rev-vdW-DF2//r²SCAN+rVV10 gives the etch step (*Ge)2(*GeCl)GeCl + H2O(g) → (*Ge)2GeCl(OH) + *GeHCl (H2O breaking the Ge-Ge dimer bond) on Ge(100)-(2×1), with one Cl on each dimer atom (1.28 nm² cell) (remark: r2SCAN+rVV10 missed its lab check on barriers) an activation energy from the adsorbed state of 1.39 eV and an Ea,overall (largest value of later-state energy minus earlier-state energy) of 1.39 eV. rev-vdW-DF2//r²SCAN+rVV10 gives the etch step (*O)2SiF2 + HF(g) → (*O)SiF3 + *OH (HF breaking the Si-O back bond) on a-SiO2 with 4.1 OH/nm² (at a site where one Si atom starts bonded to F at 1.58, F at 1.58, O at 1.59, O at 1.61 Å, 1.45 nm² cell) (remark: r2SCAN+rVV10 missed its lab check on barriers; one patch of a glass that a learned potential made; one site of one small amorphous model; the surface is metastable, as it has a lower form) an activation energy from the adsorbed state of 1.04 eV. HSE06-D3(BJ)//r²SCAN+rVV10 predicts that the etch step (*N)2(*NH)SiCl + HF(g) + H2O(g) → (*N)2(*NH)SiF + HCl(g) + H2O(g) (HF replacing Cl, with H2O as the proton's relay) on Cl/NH-terminated β-Si3N4(0001) (6.0 Cl/nm², 6.0 NH/nm²) (1.50 nm² cell) (remark: r2SCAN+rVV10 missed its lab check on barriers) has an activation energy from the adsorbed state of 1.48 eV, an ETS (relative to separated reactants) of 0.85 eV, a ΔE‡_rev (adsorbed products → TS) of 1.98 eV and a largest forward energy span between any two states of the reaction profile, including desorption of 1.48 eV. r²SCAN+rVV10 predicts that the reaction GeH3SiH3(g) → GeH2SiH3* + H* (dissociative adsorption) at facing atoms of two dimer rows (bare Si and bare Si) on clean Si(001)-2×1 (2.36 nm² cell) (remark: this method missed its lab check on barriers; a state with two lone dangling bonds may have a lower, spin-polarized form; no saddle was found; the barrier from the intact adsorbed state is unknown) has an energy barrier from the path's initial state of 0.00 eV.